Within r²SCAN on HSE06 geometries, a Mg–Sc defect pair (Mg_Si–Sc_Si) in 4H-SiC (4H polytype, charge 0, spin 3/2, on the hexagonal site of Si and the quasi-cubic site of Si, about Cs symmetry, nucleus: Si with 4 C at 1.82 to 1.88 Å, 3.95 Å from the atom with the most spin, mean of 2 alike) (remark: the ground state is unsure; the isotropic part lacks core polarization) is found to have an isotropic ²⁹Si hyperfine coupling a of 8.29 MHz and an axial ²⁹Si hyperfine coupling b (A∥ = a + 2b) of -0.56 MHz.